Calculated properties

We ran B3LYP on spinel Sn3N4 (r²SCAN-relaxed geometry) and found that its theoretical bandgap energy is 1.93 eV. Experimentally, it has a band gap of 1.6 eV (γ, spinel, direct, approximate).
We ran HSE06+D3 on cubic SiB6 (remark: D3 may have made this false; from a calculation that gave no moduli) and found that its elastic tensor component C11 is 464 GPa, its elastic tensor component C12 is 30.0 GPa, its elastic tensor component C13 is 30.0 GPa, its elastic tensor component C33 is 464 GPa, its elastic tensor component C44 is -11.9 GPa and its elastic tensor component C66 is -11.9 GPa.
We ran MS2 on perovskite KZnF3 [Pm-3m] and found that its lattice parameter a is 4.047 Å. Experiment gives KZnF3 (Pm-3m) a = 4.058 Å (cubic perovskite).
When MnSiO3 [P21/c] is calculated with r²SCAN+D4, the site-resolved spin magnetic moment of Mn is 4.17 μB.